Calculated properties

At the r²SCAN+rVV10 level, orthorhombic AsCuLi5Sb (space group Pmma) shows a net magnetization of 0.00 Bohr magnetons per atom.
According to DFT (r2SCAN), tetragonal Lu4NbTl3 intermetallic (space group I4/mcm) has a net magnetization of 0.12 Bohr magnetons per atom.
According to DFT (r2SCAN), tetragonal RbPd2HgTl intermetallic (space group I-4m2) has a net magnetization of 0.00 Bohr magnetons per atom.
At the DFT (PBE) level, rhombohedral lithium ruthenium fluoride LiRuF6 (space group R-3) shows a net magnetization of 0.00 Bohr magnetons per atom.
At the HSEsol level, rhombohedral rubidium lanthanum selenide RbLaSe2 (space group R-3m) shows a net magnetization of 0.00 Bohr magnetons per atom.
According to DFT (r2SCAN), rhombohedral lutetium copper sulfide LuCu3S4 (space group R3m) has a net magnetization of 0.00 Bohr magnetons per atom.
According to r²SCAN+U, tetragonal lithium iron oxide Li3FeO4 (space group I-42m) has a net magnetization of 0.38 Bohr magnetons per atom.
According to r²SCAN+U, Mg3V2O5 (space group C2/m) has a net magnetization of 0.00 Bohr magnetons per atom.
According to r²SCAN0, rhombohedral potassium magnesium beryllium fluoride KMgBe3F9 (space group R3) has a net magnetization of 0.00 Bohr magnetons per atom.
According to DFT (PBE), Li8Al4Te (space group R-3m) has a net magnetization of 0.00 Bohr magnetons per atom.
According to DFT (r2SCAN), FeNiBe4 (space group P4/mmm) has a net magnetization of 0.41 Bohr magnetons per atom.
At the DFT (PBE) level, CaLa2P2Cl2 (space group R-3m) shows a net magnetization of 0.00 Bohr magnetons per atom.
At the DFT (r2SCAN) level, orthorhombic ordered Rb0.5K0.5C (space group Pnma) shows a net magnetization of 0.00 Bohr magnetons per atom.
According to hybrid DFT (HSE06), orthorhombic potassium superoxide (space group Immm) has a net magnetization of 0.00 Bohr magnetons per atom.
At the r²SCAN+U level, tetragonal cobalt metaborate (space group I-42d) shows a net magnetization of 0.00 Bohr magnetons per atom.
According to DFT (r2SCAN), triclinic C2K6O8 (space group P1) has a net magnetization of 0.00 Bohr magnetons per atom.
At the DFT (r2SCAN) level, triclinic magnesium chromium nitride Mg3Cr2N6 (space group P1) shows a net magnetization of 0.00 Bohr magnetons per atom.
According to DFT (r2SCAN), hexagonal strontium cobalt boride SrCo3B2 (space group P6/mmm) has a net magnetization of 0.00 Bohr magnetons per atom.
According to r²SCAN+rVV10, monoclinic H8O8SnSr2 (space group P2_1/c) has a net magnetization of 0.00 Bohr magnetons per atom.
According to r²SCAN+rVV10, 4H-lead iodide has a net magnetization of 0.00 Bohr magnetons per atom.
At the r²SCAN+rVV10 level, orthorhombic thallium copper vanadium sulfide TlCu2VS4 (space group Ama2) shows a net magnetization of 0.00 Bohr magnetons per atom.
According to r²SCAN+rVV10, monoclinic potassium silver copper telluride KAgCu2Te2 (space group C2/m) has a net magnetization of 0.00 Bohr magnetons per atom.
According to DFT (r2SCAN), BeSiC (space group Cmcm) has a net magnetization of 0.00 Bohr magnetons per atom.
At the DFT (PBE) level, Li4CeTl3 (space group Im-3m) shows a net magnetization of 0.00 Bohr magnetons per atom.